Calculated properties

AlN (aluminium nitride), v_N–Zr_Al complex, charge +1, spin 1/2, about Cs symmetry, nucleus: Al with 3 N at 1.86 to 1.90 Å, 2.91 Å from the atom with the most spin
functional: DD-PBE0 on HSE06 geometries
remark: the isotropic part lacks core polarization
isotropic ²⁷Al HFCC: 108 MHz
axial part b of the aluminum-27 hyperfine interaction (A∥ = A_iso + 2b): 14.3 MHz